ruthenium [#225], under negative hydrostatic pressure; r2SCAN (remark: not checked against measurements; run without spin, though a magnetic state lies lower at the highest stress; approximate; only a few wavevectors were tested); true stress at the first instability (by a soft phonon): 21.2 GPa; engineering mean linear strain at the first instability: 2.7 %
scandium trialuminide [#221], L12, balanced biaxial stretching of the (100) plane (equal strains), normal direction free to relax; r2SCAN (remark: not checked against measurements; approximate; only a few wavevectors were tested); true stress at the first instability (an elastic one): 11.8 GPa; engineering biaxial strain at the first instability: 8.4 %